Simulation summary

| Crystal | Space group | observed | Theory | Lattice parameter a [Å] | Unit cell dimension c [Å] | Mass per unit volume [g/cc] | Nearest-neighbor distance averaged over all atoms [Å] | Minimum atomic pair distance r_min [Å] |
|---|---|---|---|---|---|---|---|---|
| DyOF | R-3m | a = 3.819, c = 19.04 Å (rhombohedral, hexagonal axes); DyOF (phase not stated): density = 8.18 g/cm³ | DFT (PBEsol) | 3.786 | 18.90 | 8.387 | 2.304 | 2.242 |